Computed values

Crystal; Space group; Theory; Remark; me* [m_e]
Y4SeS3Te2; C2; DFT-PBEsol; doubtful; 0.37
Al3ScTe6; #146; SCAN+rVV10; -; 0.36
In4CdP4Se; #160; DFT-r2SCAN; -; 0.07
Pd4Sr3BaTe4; #5; DFT-r2SCAN; doubtful; 0.61